Simulation summary

Crystal  Case  Method  Remark  Outward translational energy of desorbed OH (estimated, 8.009 eV recoil) [eV]  Outward translational energy of desorbed OH (estimated, 9.792 eV recoil) [eV]
hydroxylated monoclinic HfO$_{2}$(-111) with 2.3 terminal OH and 2.3 bridging OH per nm²  recoil ejection of OH from the surface, kick along the outward normal to the group OH as a whole, which has 2 O-Hf bonds to the surface and whose O lies 1.22 Å below the highest atom, 1.31 nm² cell at 0 K  r2SCAN molecular dynamics  not checked against measurements  0.32  2.32